tin gold fluoride SnAu2F8 (P-1), ultrathin sheet, 2L by HISS -> E_vac − E_CBM 6.89 eV
LaAlGeO5 (C2/c) by PBEsol -> average electron effective mass 0.40 m0
magnesium mercury selenide MgHgSe2 (Pmn21), Sb on the Se site (SbSe) (next to 1 Hg and 3 Mg), substituted fraction x = 1/16 by PET-MAD-S 1.6 (machine-learned potential) -> substitutional energy 2.72 eV
Co4Al2Si3Ge (Cm) by r²SCAN -> near-Fermi-level density of states (DOS, window half-width ≈ 0.4 eV) 0.331 states/eV per atom, mixing enthalpy with respect to P-3m1 Co2AlSi2 and P-3m1 Co2AlGe2 7.872 meV per atom